First-principles data

Compound  Symmetry  Case  Functional  Remark  Result
Al2GeSb4Zn  I-42m  -  r2SCAN  -  shear modulus 32 GPa; Young's modulus 80 GPa
CsMnO2  I-42d  -  r²SCAN+U  -  largest atomic moment 3.38 μB; magnetisation 0.62 T; size of the spin polarisation at Fermi level 100 %; lead of parallel spins over the best other order 74 meV per magnetic atom
Ba3O6Te  I41/a  temperature: 300  r²SCAN+rVV10  -  lattice thermal conductivity in its best direction at 300 K by the Boltzmann equation in r2SCAN 1.00 W/(m K); mean lattice thermal conductivity with one isotope of each element at 300 K by the Boltzmann equation in r2SCAN 0.94 W/(m K); share of the heat-carrying phonons' scattering that is by four-phonon collisions at 300 K by the Boltzmann equation in r2SCAN 13.2 %; free path beyond which half of the heat is carried at 300 K by the Boltzmann equation in r2SCAN 18.3 nm; lattice thermal conductivity along a at 300 K by the Boltzmann equation in r2SCAN 1.00 W/(m K); lattice thermal conductivity along b at 300 K by the Boltzmann equation in r2SCAN 1.00 W/(m K)
Cs2N4O3  Pmc21  -  r²SCAN+rVV10  -  formation energy -0.74 eV per atom
BN  P42/mnm  carriers: holes  PBEsol, with the gap widened to HSE06's  -  electronic permittivity with the gap widened to HSE06's 4.1; static permittivity with the gap widened to HSE06's 6.6
Zr3N4  Fd-3m  -  HSE06  -  formation energy -1.65 eV per atom
BiNd2  I4/mmm  -  r²SCAN+rVV10  4f moments left out  largest atomic moment 0.25 μB; magnetisation 0.10 T; size of the spin polarisation at Fermi level 34 %; lead of parallel spins over the best other order 7 meV per magnetic atom
BeSiY  P63/mmc  -  PBEsol  -  bulk modulus 101 GPa